{"compound": "BeZn3SeTe3", "space_group": "Cm", "system": "neutral Se vacancy, 32-atom cell, from the pure elements", "method": "r²SCAN", "defect formation enthalpy ΔHf [eV]": 3.80}